DFT results

We ran HSE06 (relaxed in HSE06) on interstitial H in amorphous In-Ga oxide (In:Ga = 2:1) (180-atom sample no. 7, Fermi level at the conduction band minimum, against ½H2) (remark: a learned potential made the glass; the activation energy is too high, to judge by measurements) and found that its lowest formation energy plus long-range migration barrier (charge +1) is 0.04 eV.

We ran HSE06 hybrid DFT on O vacancy in low-density a-InGaZnO4 (density 5.53 g/cm³) (168-atom sample no. 4, Fermi level at the conduction band minimum, against ½O2) (remark: a learned potential made the glass; not checked against measurements; corrected for the glass's own relaxation) and found that its lowest formation energy plus long-range migration barrier (charge +2) is 3.84 eV.

When V_O defect in amorphous In-Ga-Zn oxide, In/Ga/Zn = 1/3/6 (154-atom sample no. 7, Fermi level at the conduction band minimum, against ½O2) is calculated with HSE06 (relaxed in HSE06) (remark: a learned potential made the glass; not checked against measurements), the lowest formation energy plus long-range migration barrier (charge +2) is 4.68 eV.

When amorphous Ga2O3 containing an H_i defect (180-atom sample no. 4, Fermi level at the conduction band minimum, against ½H2) is calculated with HSE06 hybrid DFT (remark: a learned potential made the glass; the activation energy is too high, to judge by measurements), the lowest formation energy plus long-range migration barrier (charge +1) is 1.24 eV.

When an O vacancy in amorphous In-Ga-Zn oxide (In:Ga:Zn = 5:1:6) (162-atom sample no. 5, Fermi level at the conduction band minimum, against ½O2) is calculated with HSE06 hybrid DFT (remark: a learned potential made the glass; not checked against measurements), the lowest formation energy plus long-range migration barrier (charge +2) is 3.14 eV.

When hydrogen interstitial defect in a-Ga-Zn-O, Ga/Zn = 1/2 (156-atom sample no. 5, Fermi level at the conduction band minimum, against ½H2) is calculated with r2SCAN meta-GGA (remark: a learned potential made the glass; the activation energy is too high, to judge by measurements), the lowest formation energy plus long-range migration barrier (charge +1) is 0.57 eV.

When an O vacancy in amorphous Ga-Zn oxide (Ga:Zn = 5:1) (mean over samples, Fermi level at the conduction band minimum, against ½O2) is calculated with DD-PBE0 (remark: a learned potential made the glass; not checked against measurements), the lowest formation energy plus long-range migration barrier (charge +2) is 6.28 eV.

When interstitial H in amorphous In-Ga-Zn oxide (In:Ga:Zn = 4:2:3) (168-atom sample no. 3, Fermi level at the conduction band minimum, against ½H2) is calculated with r2SCAN meta-GGA (remark: a learned potential made the glass; the activation energy is too high, to judge by measurements; corrected for the glass's own relaxation), the lowest formation energy plus long-range migration barrier (charge +1) is -0.11 eV.

We ran r2SCAN meta-GGA on hydrogen interstitial defect in a-Ga-Zn-O, Ga/Zn = 1/1 (162-atom sample no. 4, Fermi level at the conduction band minimum, against ½H2) (remark: a learned potential made the glass; the activation energy is too high, to judge by measurements) and found that its lowest formation energy plus long-range migration barrier (charge +1) is 0.65 eV.